CoPd₂GeSb₇ (No. 1); r2SCAN (remark: doubtful: the cell and its end members may not have kept one structure); ΔE_mix vs. P1̄ CoPd₂Sb₈ and P1̄ CoPd₂Ge₈ -0.594 meV/atom
CoPd₂Ge₇Sb (No. 1); HSE06 (remark: doubtful: it includes the strain energy of another functional's geometry); ΔE_mix vs. P1̄ CoPd₂Sb₈ and P1̄ CoPd₂Ge₈ 4.987 meV/atom